Calculations on a 4-atom Mn cluster on bare β-Si3N4(0001) (lowest form found, unreacted with the surface) with DFT (PBEsol) (remark: the same calculation in r2SCAN+rVV10 missed its lab check; its magnetic state differs between methods; the surface is metastable, as it has a lower form; the flat form isn't level) yield an energy released per atom when isolated adatoms aggregate into the cluster (positive if exothermic) of -0.48 eV, an Eb = (E_slab + n E_atom − E_cluster/slab)/n of 4.31 eV and a ΔE of fission into supported clusters of size 2 and 2 of -0.22 eV.

With rev-vdW-DF2, we obtain for a 5-atom Al cluster on the hydroxylated m-HfO₂ (1̄11) surface, with terminal and bridging OH coverages of 2.3 and 2.3 nm⁻² (lowest-lying isomer found, unreacted with the support) (remark: the same calculation in r2SCAN+rVV10 missed its lab check) an energy released per atom when isolated adatoms aggregate into the cluster (positive if exothermic) of 0.35 eV, an energy required to detach a single atom from the cluster onto the bare surface as an isolated adatom of 0.52 eV, a formation energy per atom with respect to bulk metal of 0.86 eV and an Eb = (E_slab + n E_atom − E_cluster/slab)/n of 2.49 eV.

With RPBE, we obtain for Mn3 cluster adsorbed on clean RuO₂(110) (lowest-lying isomer found, unreacted with the support) (remark: the same calculation in r2SCAN+rVV10 missed its lab check; a much lower form may have been missed; rests on an intact structure that is metastable against reacting with the surface; the slab's magnetism may be an artefact; its magnetic state differs between methods) an energy released per atom when isolated adatoms aggregate into the cluster (positive if exothermic) of -0.12 eV, an energy required to detach a single atom from the cluster onto the bare surface as an isolated adatom of -0.02 eV and an Eb = (E_slab + n E_atom − E_cluster/slab)/n of 3.03 eV.

With HSE06+D3(BJ)//r2SCAN+rVV10, we obtain for Pd2/MoS₂ monolayer, freestanding, with 1 in 16 top S atoms vacant (lowest-lying isomer found, unreacted with the support) (remark: the same calculation in r2SCAN+rVV10 missed its lab check; each separated part has a vacancy of its own; the flat form isn't level) an energy released per atom when isolated adatoms aggregate into the cluster (positive if exothermic) of -0.98 eV and an energy required to detach a single atom from the cluster onto the bare surface as an isolated adatom of -1.97 eV.

Calculations on a supported Zn_6 cluster on bare c-TaN(100) with a distorted substrate (lowest-lying isomer found, unreacted with the support) with DFT (PBEsol) (remark: the same calculation in r2SCAN+rVV10 missed its lab check; a larger cell may hold a lower, longer shape; a soft, vacancy-free slab, unlike the real crystal) yield an energy released per atom when isolated adatoms aggregate into the cluster (positive if exothermic) of 0.48 eV, an energy required to detach a single atom from the cluster onto the bare surface as an isolated adatom of 0.62 eV, a formation energy per atom with respect to bulk metal of 0.41 eV, an Eb = (E_slab + n E_atom − E_cluster/slab)/n of 1.17 eV, a ΔE of fission into supported clusters of size 4 and 2 of 0.93 eV and a ΔE of fission into supported clusters of size 3 and 3 of 0.95 eV.

Calculations on a cluster of 4 Co atoms on the bare monoclinic ZrO₂(1̄11) surface (lowest-lying isomer found, unreacted with the support) with rev-vdW-DF2 (remark: the same calculation in r2SCAN+rVV10 missed its lab check; rests on an intact structure that is metastable against reacting with the surface) yield an energy released per atom when isolated adatoms aggregate into the cluster (positive if exothermic) of 1.48 eV and an energy required to detach a single atom from the cluster onto the bare surface as an isolated adatom of 2.02 eV.

With RPBE, we obtain for a 2-atom Mn cluster on bare β-Mo2N(001) (lowest form found, unreacted with the surface) (remark: the same calculation in r2SCAN+rVV10 missed its lab check) an energy released per atom when isolated adatoms aggregate into the cluster (positive if exothermic) of 0.09 eV, an energy required to detach a single atom from the cluster onto the bare surface as an isolated adatom of 0.18 eV and an Eb = (E_slab + n E_atom − E_cluster/slab)/n of 2.36 eV.

With RPBE, we obtain for Re_3 cluster adsorbed on Ag(111) (lowest-lying isomer found, unreacted with the support) (remark: the same calculation in r2SCAN+rVV10 missed its lab check) an energy released per atom when isolated adatoms aggregate into the cluster (positive if exothermic) of 2.19 eV, an energy required to detach a single atom from the cluster onto the bare surface as an isolated adatom of 3.59 eV, a formation energy per atom with respect to bulk metal of 3.42 eV and an Eb = (E_slab + n E_atom − E_cluster/slab)/n of 3.63 eV.